FrLiLa₂O₄ in Cmcm was studied in DFT (r2SCAN), where its m_h* along c equals 3.0 m_e, its m_h* along b equals 5.5 m_e and its m_h* along a equals 10 m_e.